{"compound": "ordered In₀.₂Al₀.₈Sb", "space_group": "Imm2", "system": "O_Sb, Wyckoff position 2b at (0, 0.5, 0.22)", "method": "HSE06 hybrid DFT", "ε(−1/+1) − Ev [eV]": 0.42, "Ec − ε(−1/+1) [eV]": 1.18}